Simulation summary

We ran r2SCAN on calcite-type InBO₃ and found that its theoretical density is 5.49 g/cm3, its signed distance to the hull of all other phases (positive above) is -90 meV per atom and its cohesive energy is 5.71 eV/atom. When Li5Mo6O12 in P-1 is calculated with r²SCAN+U, the theoretical density is 5.40 g/cm3 and the signed distance to the hull of all other phases (positive above) is 36 meV per atom. When monoclinic PbSnMo₂S₆ in P2 is calculated with r²SCAN+rVV10, the theoretical density is 5.53 g/cm3, the signed distance to the hull of all other phases (positive above) is 32 meV per atom and the cohesive energy is 4.50 eV/atom. We ran r²SCAN+rVV10 on monoclinic Ba(OH)₂·H₂O in Cm and found that its theoretical density is 3.87 g/cm3, its signed distance to the hull of all other phases (positive above) is 44 meV per atom and its cohesive energy is 4.13 eV/atom. Experimentally, Ba(OH)2(H2O) (phase not stated) has a density of 3.743 g/cm³ (powder, relative density). We ran r²SCAN+rVV10 on rock-salt PbTe and found that its theoretical density is 8.13 g/cm3 and its cohesive energy is 3.29 eV/atom. When it is measured, the density is 8.16 g/cm³ (given as specific gravity) and the cohesive energy is 465 kJ/mol, or 2.41 eV per atom (heats of formation). We ran r²SCAN+rVV10 on triclinic SbAsBr₅F₃ in P1 and found that its theoretical density is 3.94 g/cm3, its signed distance to the hull of all other phases (positive above) is 57 meV per atom and its cohesive energy is 2.74 eV/atom. We ran r2SCAN on hexagonal Na₃Si₅B₃O₁₆ in P6₃ and found that its theoretical density is 2.80 g/cm3, its signed distance to the hull of all other phases (positive above) is 26 meV per atom and its cohesive energy is 6.12 eV/atom. We ran r2SCAN on rhombohedral AgCmO₂ in R-3m and found that its theoretical density is 8.87 g/cm3, its signed distance to the hull of all other phases (positive above) is 53 meV per atom and its cohesive energy is 5.31 eV/atom. When monoclinic KSc₂InS₄ in P2/m is calculated with r²SCAN+rVV10, the theoretical density is 3.44 g/cm3 and the cohesive energy is 4.83 eV/atom. When tetragonal BaPdF₄ in P4₂/mmc is calculated with r²SCAN+rVV10, the theoretical density is 4.46 g/cm3, the signed distance to the hull of all other phases (positive above) is 64 meV per atom and the cohesive energy is 4.48 eV/atom. In experiments on BaPdF4 (KBrF4 type, I4/mcm), the density is 5.16 g/cm³ (X-ray). We ran r2SCAN on Heusler Ru₂NbGa in Fm-3m and found that its theoretical density is 10.38 g/cm3, its cohesive energy is 6.05 eV/atom and its electronic density of states at the Fermi level N(E_F) is 0.043 per eV per atom. When monoclinic Y₂(PO₄)F₃ in P2₁/m is calculated with r2SCAN, the theoretical density is 3.71 g/cm3, the signed distance to the hull of all other phases (positive above) is 128 meV per atom and the cohesive energy is 6.21 eV/atom.